formula  space group  theory  formation energy [eV/atom]  experiment
orthorhombic Al2FeRbF9  Cmmm  PBE  -3.07  -
cubic Be2CuIr  Fm-3m  r2SCAN  -0.41  -
monoclinic GaLiI3  P21/m  r2SCAN  -0.90  -
B1 barium selenide  -  HSEsol  -2.31  formation enthalpy -89 kcal/mol (298.15 K)
Sr2Ca5Ir3N10  P4mm  r2SCAN  -0.71  -
CaSO4  P4/nbm  PBE  -2.06  CaSO4 (anhydrite, Cmcm): formation enthalpy -1434.5 kJ/mol (298 K)
trigonal Zn2CaP2  P-3m1  r2SCANh  -0.87  -
orthorhombic Pt3Br2Cl4  Immm  rev-vdW-DF2  -0.34  -
tetragonal Ti4NiBN4  P4/nmm  r2SCAN  -1.49  -
trigonal CrNaTe2  P-3m1  PBE  -0.51  -
tetragonal Al3AuGd  I4mm  r2SCAN  -0.65  -
Mn7O6Br2  P-4m2  r2SCAN+U  -1.78  -